First-principles data

[HSE06-D3(BJ)//r2SCAN+rVV10] adsorbate-free Si(001)-(2×1), reaction AsH3(g) → AsH2* + H* (dissociative adsorption; AsH2 goes to the Si atom and H to the Ge atom) at neighbouring atoms of two dimers in one row (bare Si and bare Ge), 2.36 nm² slab cell (remark: not checked against measurements; a state with two lone dangling bonds may have a lower, spin-polarized form): energy of reaction, from isolated reactants to product = -1.99 eV